{"compound": "rhombohedral PbCdSSe", "space_group": "R3m", "method": "PET-OMAD-S (machine-learned potential)", "compression modulus [GPa]": 63}